Computed values

Ti2AuBe2 [P4/mbm]
functional: GGA-PBEsol
shear modulus G: 107 GPa
Young's modulus E: 259 GPa

(113)-oriented ordered Ta₀.₅Nb₀.₅ surface [Cmmm]
functional: r²SCAN
workfunction: 3.87 eV

Al₄Cu₈La [I4/mmm]
functional: r²SCAN
formation energy from the elements: -0.25 eV/atom

ordered Mg₀.₂₅Zn₀.₇₅Te [P4̄3m]
functional: the study of doping limits (r²SCAN+rVV10, against HSE06's band edges)
n-type doping limit below the CBM: 0.37 eV
p-type dopability limit above the valence band edge: -0.28 eV
doping limit (lesser of n-type and p-type): -0.28 eV

ZnGaON [Pmc21]
functional: r²SCAN
atomic volume: 11.7 Å3/atom

Hg2NpO4 [C2/c]
functional: r²SCAN+rVV10
atomic volume: 17.2 Å3/atom

AsBa₄Br₅ [Immm]
functional: r²SCAN+rVV10
shear modulus G: 12 GPa
Young's modulus E: 31 GPa

LaMgSi [I4/mmm]
functional: r²SCAN
bulk modulus K: 58 GPa

Ti3RuO8 [Immm]
functional: r²SCAN
ρ_calc: 4.91 g cm⁻³
energy above the lowest-energy combination of other phases: 46 meV atom⁻¹
cohesive energy (E_coh): 6.34 eV/atom
density of states at the Fermi level: 0.05 per eV per atom

cubic cobalt(II,III) oxide
functional: r²SCAN
maximum local magnetic moment: 2.35 Bohr magnetons
μ_0M_s: 0.00 T
E(lowest non-FM order) − E(FM): -25 meV per magnetic atom
experiment: ordered moment = 3.25 μB (for Co, 4.2 K, Co2+ site)

ScAl2B6 [P6/mmm]
functional: r²SCAN+rVV10
ρ_calc: 3.39 g cm⁻³
energy above the lowest-energy combination of other phases: 36 meV atom⁻¹
cohesive energy (E_coh): 5.85 eV/atom
density of states at the Fermi level: 0.18 per eV per atom

Ag₂₄FeSn₇ [Imm2], dilute limit of Fe doping
functional: r²SCAN
remark: with the Fe on Ag
dopant solution energy: 0.99 eV
dopant ΔH_sol at saturation: 0.99 eV
ΔV per solute atom: -4.3 Å^3
binding energy of the impurity-vacancy pair: 0.02 eV

CoTh3Te2 [Cmcm], (111) surface
functional: r²SCAN
specific surface energy: 0.84 J/m2

Cd₅HgO₆ [C2/m], interstitial Br atom (Brᵢ)
functional: r²SCAN
binding energy of a single interstitial Br atom: -3.93 eV
partial atomic volume of a single added Br atom: 44.9 Å^3
change in total magnetization of the cell upon insertion of one Br atom: 0.00 Bohr magnetons

Mg₃O₆W [R3]
functional: r²SCAN+rVV10
bulk modulus K: 161 GPa

LaCuW2O8 [P-1]
functional: HSE
theoretical direct band gap: 2.98 eV
ρ_calc: 7.05 g cm⁻³
energy above the lowest-energy combination of other phases: 10 meV atom⁻¹